DFT results

loss of a C atom from CH3CC* to the Ru(10-11) surface, leaving CH3C* + C* by harmonic transition-state theory on rev-vdW-DF2 (remark: this method missed its lab check on barriers) => log10 of the forward rate constant in s⁻¹ (200 °C) 7.5, log10 of the forward rate constant in s⁻¹ (300 °C) 8.5, log10 of the forward rate constant in s⁻¹ (400 °C) 9.3, log10 of the backward rate constant in s⁻¹ (300 °C, per site at unit coverages) 0.3
H-transfer step from adsorbed CH3O to the Mo(110) surface, CH3O* → HCHO* + H* by harmonic transition-state theory on optB88-vdW//rev-vdW-DF2 (remark: the same calculation in rev-vdW-DF2 missed its lab check on barriers) => log10 of the forward rate constant in s⁻¹ (200 °C) 4.1, log10 of the forward rate constant in s⁻¹ (300 °C) 5.7, log10 of the forward rate constant in s⁻¹ (400 °C) 6.7, log10 of the backward rate constant in s⁻¹ (300 °C, per site at unit coverages) 3.7